Computed values

Formula & Space group & Theory & Mixing enthalpy with respect to F-43m CdTe and F-43m CdS [meV per atom] \\
\hline
Cd2TeS & P-4m2, #115 & Stillinger-Weber (force field) & 37.15 \\